{"formula": "Ti4SnBiN2", "sg": "P-6m2", "case": "neutral titanium monovacancy (VTi) (site 1 of 2), supercell size: 32 atoms, reference: pure elements", "xc": "DFT (LDA)", "remark": "doubtful: it includes the strain energy of another functional's geometry", "formation energy [eV]": 2.41}
{"formula": "Hf2TiTaN", "sg": "P4/mmm", "case": "neutral hafnium monovacancy (VHf), supercell size: 40 atoms, reference: pure elements", "xc": "WC", "remark": "doubtful: it includes the strain energy of another functional's geometry", "formation energy [eV]": 4.45}
{"formula": "SrScSb", "sg": "P4/nmm", "case": "neutral Sc-on-Sb antisite, 24-atom cell, from the pure elements", "xc": "DFT-PBEsol", "formation energy [eV]": 4.11}
{"formula": "Ti6CoGa2", "sg": "P-62m", "case": "neutral interstitial hydrogen atom (H_i), supercell size: 27 atoms, reference: pure elements", "xc": "PET-OMat-S (machine-learned potential)", "formation energy [eV]": -0.62}
{"formula": "Hf5S3Se5Te2", "sg": "P3m1", "case": "neutral selenium-on-sulfur antisite defect (SeS) (site 3 of 3), supercell size: 45 atoms, reference: pure elements", "xc": "r2SCAN+rVV10", "formation energy [eV]": 0.45}
{"formula": "Al2NP", "sg": "P3m1", "case": "neutral nitrogen monovacancy (VN) (site 1 of 2), supercell size: 32 atoms, reference: pure elements", "xc": "r2SCAN+D3(BJ)", "formation energy [eV]": 5.04}
{"formula": "HfFeRhIn", "sg": "F-43m", "case": "neutral Hf-on-Fe antisite, 32-atom cell, from the pure elements", "xc": "PET-OMat-S (machine-learned potential)", "formation energy [eV]": 1.38}
{"formula": "Pb2Sn2SSe3", "sg": "R-3m", "case": "neutral sulfur monovacancy (VS), supercell size: 32 atoms, reference: pure elements", "xc": "PET-OMAD-S (machine-learned potential)", "formation energy [eV]": 1.92}